First-principles data

Within harmonic transition-state theory on r2SCAN+rVV10//rev-vdW-DF2, the reaction Ir(cod)(Cp)* → Ir(cyclo[CCH2CH2CHCHCH2CH2CH])(Cp)* + H* on Ir(111) precovered with 5.6 CO per nm² (1.61 nm² cell, cod: 1,5-cyclooctadiene) (remark: the same calculation in rev-vdW-DF2 missed its lab check on clean surfaces' barriers; may be too fast, as any rise to the separated fragments isn't counted) is found to have a log10 of the forward rate constant in s⁻¹ (200 °C) of 7.7, a log10 of the forward rate constant in s⁻¹ (300 °C) of 8.7 and a log10 of the forward rate constant in s⁻¹ (400 °C) of 9.4.
Within harmonic transition-state theory on RPBE//rev-vdW-DF2, the elementary step Rh(CH2CHCH2)(CO)2* + * → Rh(CH2CHCH2)(CO)* + CO* on Rh(100) (remark: it probably has a faster way to split) is found to have a log10 of the forward rate constant in s⁻¹ (200 °C) of 12.9, a log10 of the forward rate constant in s⁻¹ (300 °C) of 13.0, a log10 of the forward rate constant in s⁻¹ (400 °C) of 13.1, a log10 of the backward rate constant in s⁻¹ (300 °C, per site at unit coverages) of 9.8 and a log10 of the reaction probability per collision from the gas (300 °C) of 0.0.
Within harmonic transition-state theory on optB88-vdW//rev-vdW-DF2, the surface reaction Al(CH3)3(a) → Al(CH3)2(a) + CH3(a) on Al-terminated RuAl(100) with Cl preadsorbed at 5.6 atoms nm⁻² (surface cell area 1.07 nm²) (remark: the same calculation in rev-vdW-DF2 missed its lab check on clean surfaces' barriers; the search may have missed a lower arrangement of the layer) is found to have a log10 of the forward rate constant in s⁻¹ (200 °C) of 9.1, a log10 of the forward rate constant in s⁻¹ (300 °C) of 10.0, a log10 of the forward rate constant in s⁻¹ (400 °C) of 10.6, a log10 of the backward rate constant in s⁻¹ (300 °C, per site at unit coverages) of 6.6 and a log10 of the reaction probability per collision from the gas (300 °C, if the layer doesn't block it) of 0.0.
Within harmonic transition-state theory on r2SCAN+rVV10//rev-vdW-DF2, the reaction MoH2Cp2* + O* → MoH2(Cp)* + cyclo[CH(O)CHCHCHCH]* on Mo(321) (remark: the same calculation in rev-vdW-DF2 missed its lab check on barriers; an adsorbate's ring lies on the surface, and has nearly left its metal; the path's real top is probably higher; only an estimate, as no saddle converged) is found to have a log10 of the forward rate constant in s⁻¹ (200 °C, per site at unit coverages) of -13.5, a log10 of the forward rate constant in s⁻¹ (300 °C, per site at unit coverages) of -8.9 and a log10 of the forward rate constant in s⁻¹ (400 °C, per site at unit coverages) of -5.6.
Within harmonic transition-state theory on optB88-vdW//rev-vdW-DF2, the reaction H2O* → OH* + H* on Ru(10-15) precovered with 1.8 (Cp) per nm² (1.69 nm² cell) (remark: the same calculation in rev-vdW-DF2 missed its lab check on clean surfaces' barriers) is found to have a log10 of the forward rate constant in s⁻¹ (200 °C) of 7.5, a log10 of the forward rate constant in s⁻¹ (300 °C) of 8.4, a log10 of the forward rate constant in s⁻¹ (400 °C) of 9.0 and a log10 of the backward rate constant in s⁻¹ (300 °C, per site at unit coverages) of -0.9.
the reaction Cu(dmap)* + H* → Cu* + Hdmap* on Al/Cu-terminated θ-CuAl2(101) (Hdmap: 1-dimethylamino-2-propanol, dmap: 1-dimethylamino-2-propoxide) was studied in harmonic transition-state theory on RPBE//rev-vdW-DF2 (remark: the surface itself rearranges; only an estimate, as no saddle converged), where its log10 of the forward rate constant in s⁻¹ (200 °C, per site at unit coverages) equals -1.9, its log10 of the forward rate constant in s⁻¹ (300 °C, per site at unit coverages) equals 0.9, its log10 of the forward rate constant in s⁻¹ (400 °C, per site at unit coverages) equals 2.8 and its log10 of the backward rate constant in s⁻¹ (300 °C, per site at unit coverages) equals 7.5.
Within harmonic transition-state theory on r2SCAN+rVV10//rev-vdW-DF2, F atom transfer from adsorbed AlHF2 to the Al-terminated NiAl(100) surface, leaving AlHF* (remark: the same calculation in rev-vdW-DF2 missed its lab check on barriers) is found to have a log10 of the forward rate constant in s⁻¹ (200 °C) of 7.1, a log10 of the forward rate constant in s⁻¹ (300 °C) of 8.1, a log10 of the forward rate constant in s⁻¹ (400 °C) of 8.9, a log10 of the backward rate constant in s⁻¹ (300 °C, per site at unit coverages) of 7.0 and a log10 of the reaction probability per collision from the gas (300 °C) of 0.0.